Calculated properties

Calculations on the reaction La-O + H2S → La-SH + H-O of one molecule with one La-O bond in amorphous phase of La2Si2O7 (at one 2.51 Å bond picked as typical, with the attacked La bonded to 8 O, and the leaving O to 1 Si and 3 La at angles of 103°, 106° and 118° to the bond, in the product) with r2SCAN+rVV10 (remark: a learned potential made the glass; other bonds change too; the molecule splits at another bond first; the attacked bond doesn't fully break) yield a distance from the attacked La to the leaving O of 2.65 Å, a distance from the attacked La to the molecule's S of 3.20 Å, a distance from the molecule's S to the transferred H of 3.86 Å and a distance from the leaving O to the transferred H of 1.00 Å.
With r2SCAN+rVV10, we obtain for the reaction La-O + H2O → La-OH + H-O of one molecule with one La-O bond in amorphous La2O3 (at one 2.35 Å bond picked as typical, with the attacked La bonded to 6 O, and the leaving O to 4 La at angles of 92°, 100° and 159° to the bond, in the product) (remark: a learned potential made the glass; other bonds change too; the molecule splits at another bond first; the attacked bond doesn't fully break) a distance from the attacked La to the leaving O of 2.57 Å, a distance from the attacked La to the molecule's O of 2.55 Å, a distance from the molecule's O to the transferred H of 3.60 Å and a distance from the leaving O to the transferred H of 0.99 Å.